Calculated properties

According to ωB97M-V/SMD//B3LYP-D4 with no outer waters, the GeOF2²⁻ ion in water solution (trigonal-pyramidal coordination, total spin 0) has an IAO charge on Ge of 0.70 e, an average intrinsic atomic orbital (IAO) charge per F ligand of -0.71 e and an oxo ligand charge (IAO) of -1.28 e.